First-principles data

HgZn<sub>4</sub>S<sub>4</sub>Te (space group R3m) was studied in HSEsol+SOC, where its calculated band gap equals 0.44 eV.
Within rVV10, CaSnI<sub>4</sub> (space group C2/m) is found to have a bulk modulus of 17 GPa.
BaTeSe2 (space group P4mm) (-1% biaxial strain in the (001) plane) was studied in HSE06 (remark: doubtful: the k-mesh, or the interpolation on it, may be too coarse), where its density of states within about 0.2 eV of the Fermi level equals 0.144 states/eV per atom.
K2PdS2 (space group Cmc21) was studied in PET-OMAD-S (machine-learned potential), where its elastic Debye temperature equals 237.1 K.
Al<sub>4</sub>S<sub>4</sub>TeSe (space group Imm2) was studied in DD-r²SCANH, where its calculated band gap equals 4.25 eV.
Within HSE06, Rb2RuClBr5 (space group I4mm) is found to have a volume of 33.1 Å³/atom.
CdZn<sub>3</sub>S<sub>3</sub>Te (space group P3m1) (at 2 GPa) was studied in DD-RSH-CAM, where its calculated smallest direct gap equals 1.594 eV.
Within r²SCAN+D3(BJ), SbO<sub>2</sub>At (space group Cmcm) (under biaxial strain of +2% in the (001) plane) is found to have a lowest optical phonon at the zone centre (negative if imaginary) of -36.50 cm⁻¹.